Formula  Space group  Case  Theory  Substitution energy [eV]
wurtz-stannite MgCu2SiS4  -  Ta(Mg) defect, 1-in-4 replacement  r2SCAN+D3(BJ)  4.24
tetragonal HfRhPtZn  I-4m2  Ni(Pt) defect, 1-in-8 replacement  HSE  1.51